DFT results

## huntite-type TmAl3(BO3)4
r2SCAN results
principal component of the electric field gradient at the aluminum site: -0.36 ×10²¹ V/m²
asymmetry parameter of the electric field gradient at Al: 0.13
magnitude of the Al quadrupole coupling constant: 1.28 MHz
highest-frequency Al NQR line: 0.382 MHz

## Ge1 In1 Nb1 O6 (P4_2nm)
r2SCAN results
principal component of the electric field gradient at the indium site: 6.30 ×10²¹ V/m²
asymmetry parameter of the electric field gradient at In: 0.38
magnitude of the In quadrupole coupling constant: 118 MHz
highest-frequency In NQR line: 19.4 MHz
principal component of the electric field gradient at the germanium site: 1.99 ×10²¹ V/m²
asymmetry parameter of the electric field gradient at Ge: 1

## Br1 La1 O2 Sr1 (Cmcm)
r2SCAN results
principal component of the electric field gradient at the strontium site: 9.34 ×10²¹ V/m²
asymmetry parameter of the electric field gradient at Sr: 0.12
magnitude of the Sr quadrupole coupling constant: 68.9 MHz
highest-frequency Sr NQR line: 11.5 MHz
principal component of the electric field gradient at the lanthanum site: 17.2 ×10²¹ V/m²
asymmetry parameter of the electric field gradient at La: 0.15

## As1 P1 V1 (C2/m)
r2SCAN results
principal component of the electric field gradient at the vanadium site: -2.78 ×10²¹ V/m²
asymmetry parameter of the electric field gradient at V: 0.93
magnitude of the V quadrupole coupling constant: 3.50 MHz
highest-frequency V NQR line: 0.679 MHz
principal component of the electric field gradient at the arsenic site: -6.35 ×10²¹ V/m²
asymmetry parameter of the electric field gradient at As: 0.42